gaseous P(OEt)2 (name: diethoxophosphorus) was studied in binary-encounter-Bethe (BEB) theory on G0W0 levels//ωB97X-D3(BJ) (remark: not checked against measurements), where its electron energy at the peak of the ionization cross section equals 76 eV.

P substitution for Al at the Al-terminated θ-CuAl₂(001) ∥ N-terminated WC-type TaN(0001) CSL interface (on the most open Al position, 1 solute per 1.08 nm², 3:15 surface-cell ratio, 15° in-plane rotation, TaN under 0.1% and -3.7% strain) was studied in DFT-r2SCAN (remark: not checked against measurements; an idealized interface, with no sites tried inside the TaN), where its segregation energy from a substitutional site in bulk CuAl2 (negative if bound) equals -0.15 eV.

Within RPBE on r2SCAN geometries, the recoil ejection of MoS from the surface of initially bare Mo(110), then modified (added S: 1.2 per nm²) (kick along the outward normal to the group MoS as a whole with ligands that it shared with its neighbours, which has 10 Mo-Mo and 3 S-Mo bonds to the surface and whose Mo lies 1.66 Å below the highest atom, 0.84 nm² cell at 0 K) (remark: the same calculation in r2SCAN missed its lab check on differences between elements' cohesive energies) is found to have a frozen-atom removal energy (to take neutral MoS far away with every atom frozen) of 10.40 eV.

Within DFT-HSE06, silicon-site iron in 3C-SiC (No. 216) (q = +2, 2 unpaired spins) (remark: from a small supercell, whose images affect the defect strongly; one k-point may split these falsely by several percent) is found to have an on-site force constant of Fe (softest direction) of 18.9 eV/Å², an on-site force constant of Fe (intermediate direction) of 18.9 eV/Å² and an on-site force constant of Fe (stiffest direction) of 19.1 eV/Å².